crystal	symmetry	method	bulk modulus K [GPa]
monoclinic Cd$_2$Al$_2$Mg$_3$	Cm, monoclinic	PET-OMat-S (machine-learned potential)	50